Simulation summary

r²SCAN+rVV10 gives Ni_4 on fully CH3-terminated Si(111) (one CH3 on each top Si atom) (lowest-energy structure found, unreacted with the surface) (remark: this method missed its lab check; an atom lies within the surface; the lowest form lies wholly beneath the top layer; the flat form isn't level) a −E_form per atom of the adsorbed cluster, relative to isolated adatoms (positive = stable) of 0.27 eV, an E_f/atom, referenced to the bulk metal of 0.53 eV and a ΔE of fission into supported clusters of size 2 and 2 of 1.04 eV.
HSE06+D3(BJ)//r²SCAN+rVV10 gives Ti2 supported on trimethylsilylated α-cristobalite SiO2(101) with OSiMe3 and OH surface densities of 2.4 and 2.4 nm⁻², respectively (lowest-energy structure found, unreacted with the surface) (remark: the same calculation in r2SCAN+rVV10 missed its lab check; may include a change of the surface itself; an atom lies within the surface; rests on an intact structure that is metastable against reacting with the surface; the flat form may be barely stable, or a saddle) a −E_form per atom of the adsorbed cluster, relative to isolated adatoms (positive = stable) of 1.21 eV, a single-atom removal energy, referenced to an isolated adatom on the surface of 2.41 eV and an Eb = (E_slab + n E_atom − E_cluster/slab)/n of 1.79 eV.